First-principles data

We ran PBEsol ΔSCF on r²SCAN geometries on the (F(O) + Vac(O)) complex in rock-salt magnesium monoxide (charge +1, atom: Mg with 4 O at 2.02 to 2.09 Å and 1 F at 2.25 Å, 2.1 Å from the defect) (remark: such values missed their lab check, which had only other elements; the frozen core may make Mg's shifts 10 to 20% too large) and found that its Mg 2p XPS chemical shift relative to the defect-free host is 0.32 eV.